At the DFT-r2SCAN level, ordered Sn₀.₁₂₅Ge₀.₈₇₅ [P4̄3m] shows a shear modulus of elasticity of 48 GPa and an E of 115 GPa. According to DFT-r2SCAN, ScNi₃H [Pm3̄m] has an incompressibility of 172 GPa. According to DFT-r2SCAN, Zr₃PtB₃ [P2/m] has a ΔH_f of -0.95 eV atom⁻¹. At the r2SCAN+rVV10 level, Ge₅C₂F₂ [P1̄] shows a mass density of 4.33 g/cm^3, a decomposition energy ΔE_d (compound minus competing phases) of 73 meV per atom, an energy of cohesion of 4.83 eV atom⁻¹ and a N(E_F) of 0.01 per eV per atom. According to r2SCAN+rVV10, Cu₄SnO₄ [P4/mmm] has a net spin moment of 0.00 μB/atom. According to DFT-r2SCAN, Mg₂Ga₂O₅ [C2/m] (no spin) has a mass density of 4.91 g/cm^3 and an energy of cohesion of 5.05 eV atom⁻¹. At the r2SCAN+rVV10 level, NbAl2C3 [P3] shows a volume of 12.5 Å³/atom. According to r2SCAN+rVV10, Li₂CoTa₃S₇ [Pm] has a mass density of 6.36 g/cm^3, a decomposition energy ΔE_d (compound minus competing phases) of 39 meV per atom, an energy of cohesion of 5.47 eV atom⁻¹ and a N(E_F) of 0.25 per eV per atom. At the HSE06+D3 level, Sc(AsF₆)F₂ [P1̄] shows a calculated band gap E_g of 8.00 eV. According to DFT-r2SCAN, the (01-15) surface of HfN [R-3m] has a surface formation energy of 2.06 J/m². At the DFT-r2SCAN level, AlMo₃O₆ [P6̄2m] shows a net spin moment of 0.00 μB/atom. At the DFT-r2SCAN level, NbRh₂Pd [R3̄m] shows a calculated band gap E_g of 0.00 eV. According to DFT-HSE06, Zn₉Be₂Mn₂As₂Te₁₀ [P4̄m2] has a calculated band gap E_g of 1.45 eV. According to DFT-r2SCAN, the (201̄) surface of ZrNb₃Cr₂Mn₆ [Cm] has a surface formation energy of 2.44 J/m². At the DFT-r2SCAN level, ordered Sn₀.₂₅Si₀.₇₅ [R3̄m] shows a calculated band gap E_g of 0.28 eV. At the r2SCAN+rVV10 level, the (101̄0) surface of BiInO₂ [P6₃/mmc] shows a surface formation energy of 0.90 J/m². At the r2SCAN+rVV10 level, Cu₂Ge₂Te₃ [Imm2] shows a net spin moment of 0.00 μB/atom. According to r2SCAN+U, ordered In₀.₅Ga₀.₅VO₃ [P1̄] has a maximum atomic magnetic moment μ_max of 1.58 μB, a μ_0M_s of 0.00 T and an E(lowest non-FM order) − E(FM) of -24 meV per magnetic atom. According to r2SCAN+rVV10, BiScS₂ [C2/c] has a ΔH_f of -1.44 eV atom⁻¹. According to DFT-r2SCAN, BaCr₅Fe₃ [P3̄m1] has a maximum atomic magnetic moment μ_max of 2.95 μB, a μ_0M_s of 0.00 T and an absolute value of the spin polarization at E_F of 0.00 %. At the DFT-r2SCAN level, Mn₃WN₄ [P4̄3m] shows a magnetisation μ₀M with spins free to rotate of 0.00 T and a net magnetisation per magnetic atom with non-collinear spins allowed of 0.00 μB. According to DFT-r2SCAN, Cu₂Zn₂O₃ [Pca2₁] has a ΔH_f of -1.11 eV atom⁻¹. According to DFT-r2SCAN, SrScO [P2/m] has a ΔH_f of -2.09 eV atom⁻¹. At the DFT-r2SCAN level, Zr₄BN₃ [Pm3̄m] shows a shear modulus of elasticity of 159 GPa and an E of 390 GPa.